crystal  symmetry  system  functional  remark  result
Al(C2H5)3F adsorbed on Al/Rh-terminated RhAl(110)  -  -  optB88-vdW//rev-vdW-DF2  the same calculation in rev-vdW-DF2 missed its lab check; a bond is so stretched that an adsorbate may be little more than its pieces  formation energy (against Al(s), CH4(g), HF(g) and H2(g)) 1.13 eV
amorphous SiO$_2$ with 4.1 OH/nm²  -  reaction OH* + BuSH → SBu* + H2O (BuSH = butanethiol), cell footprint 1.45 nm², gas pressure set to 10 Pa  transition-state theory on rev-vdW-DF2//r2SCAN+rVV10  this method missed its lab check on sticking probabilities; one patch of a glass that a learned potential made; the slab has a lower form  log10 of the net rate per site in s⁻¹, ignoring competing reactions (150 °C) -9.6; log10 of the net rate per site in s⁻¹, ignoring competing reactions (250 °C) -8.1; log10 of the net rate per site in s⁻¹, ignoring competing reactions (350 °C) -7.0; log10 of the net rate per site in s⁻¹, ignoring competing reactions (450 °C) -6.2
a parallel bilayer of InSe sliding from AbbA BccB to AbbA CaaC stacking  -  at +1% biaxial strain, sites lettered from the bottom, anions in capitals  DFT-LDA  not checked against measurements  lattice constant (fixed at the lone layer's with this strain) 3.991 Å; change in the electrostatic potential step (vacuum above minus below) 15.6 mV; switchable 2D polarization (half the magnitude of the change in the vertical dipole per area) 0.069 pC/m; sliding barrier 23.04 meV per unit cell; sliding barrier per area 1.670 meV/Å²; peak interlayer shear stress 370 MPa
MoSi$_2$  I4/mmm  suspended (110)-oriented film, 1.81 nm in thickness,, slab of 8 atomic layers, ordered O adlayer (5.6 atoms/nm²) on the top surface, 300 K, transport along [1-1-1]  PBEsol on rescaled r2SCAN geometries  not checked against measurements  ballistic conductance per width (Fermi level shifted by -0.2 eV) 5.32 G₀/nm; ballistic conductance per width (Fermi level shifted by -0.1 eV) 4.90 G₀/nm; ballistic conductance per width (Fermi level shifted by +0.1 eV) 6.94 G₀/nm; ballistic conductance per width (Fermi level shifted by +0.2 eV) 7.09 G₀/nm
a-InGaZnO (In:Ga:Zn = 3:1:1)  -  O atom (bonded to 2 In and 2 Zn; 2.66 Å from the defect) at an O vacancy (charge 0; the missing O was bonded to 1 In and 3 Zn; nearest metals In at 1.2 Å, Zn at 2.0 Å, Zn at 2.4 Å, Zn at 2.8 Å and Zn at 3.3 Å)  r²SCAN  such values missed their lab check; a learned potential made the glass  quadrupole coupling C_Q of ¹⁷O 3.95 MHz; field-gradient asymmetry η 0.81
isolated slab with 5 metal-atom layers built from bulk ferroelectric Pca21 Hf$_{0.5}$Zr$_{0.5}$O$_2$ in the (111) orientation  -  c-axis polarization, alternating hafnium and zirconium planes, H$_2$O uptake of 5 per 45 Å² per side  r2SCAN+rVV10  not checked against measurements  effective coordination number in cation layer 1 (counted from the polarization's positive face) 6.5; effective coordination number in cation layer 2 (counted from the polarization's positive face) 6.5; effective coordination number in cation layer 3 (counted from the polarization's positive face) 6.6; effective coordination number in cation layer 4 (counted from the polarization's positive face) 6.6; effective coordination number in cation layer 5 (counted from the polarization's positive face) 6.6
Si(OEt)4 adsorbed on Si(100)-(2×1), with one F on each dimer atom  -  adsorbed as the whole molecule, 0.85 per square nanometre  HSE06-D3//r2SCAN+rVV10  not checked against measurements; at best metastable, as a reacted form is lower in r2SCAN+rVV10  adsorption energy (negative if bound) -0.50 eV
Fe(acac)3 on α-Al$_2$O$_3$(0001) bearing 15.3 nm⁻² bridging OH  -  adsorbed as the whole molecule, 0.73 per square nanometre  r2SCAN+rVV10  -  net Bader charge on the adsorbate 0.01 e; vacuum level shift on adsorption -0.52 eV; magnitude of the adsorbate's Hirshfeld spin moment 4.99 μB
Cu ad-cluster of 6 atoms on Ir(111)  -  most stable structure located, not reacted with the substrate  r2SCAN+rVV10  this method missed its lab check  binding energy per atom against isolated adatoms (positive if bound) 0.31 eV; energy to detach one atom as an isolated adatom 0.45 eV; energy per atom relative to the bulk metal 0.17 eV; binding energy per atom against free atoms (positive if bound) 3.96 eV; energy to split into adsorbed clusters of 4 and 2 atoms 0.74 eV; energy to split into adsorbed clusters of 3 and 3 atoms 0.63 eV
amorphous form of InGaZnO$_4$  -  Ga atom (bonded to 6 O at 1.92 to 2.22 Å), undefected host, quenched structure no. 6  r2SCAN with semicore states  such values missed their lab check; a learned potential made the glass  quadrupole coupling C_Q of ⁷¹Ga 13.0 MHz
the reaction CH2C(O)CHC(CH)O* + O* → CH2C(O)CHC(C)O* + OH* on Mo(321)  -  -  optB88-vdW//rev-vdW-DF2  the same calculation in rev-vdW-DF2 missed its lab check  activation barrier from the separately adsorbed reactants 1.20 eV
gaseous trimethyl(pyrrolidino)silane (SiMe3(NC4H8))  -  C atom (bonded to 3 H and Si; one of 3 alike), isolated molecular species  r2SCAN ΔSCF on r2SCAN+rVV10 geometries  -  core-level C 1s binding energy (from the vacuum level, calibrated to one measured line) 289.58 eV; core-level C 1s binding-energy shift (relative to C bonded to 4 H in gaseous CH4) -1.26 eV; initial-state part of the C 1s shift (relative to C bonded to 4 H in gaseous CH4) -0.33 eV; final-state (screening) part of the C 1s shift (relative to C bonded to 4 H in gaseous CH4) -0.93 eV